With DFT-LDA, we obtain for trigonal ordered Cd₀.₇₅Zn₀.₂₅S in P3m1 (+2.4% biaxial strain in the (0001) plane, other dimensions held) a hole mass (harmonic mean over directions) of 0.314 m_e, an energy relative to the unstrained cell of 10.99 meV/atom and a mean in-plane stress, positive in tension of 3.351 GPa.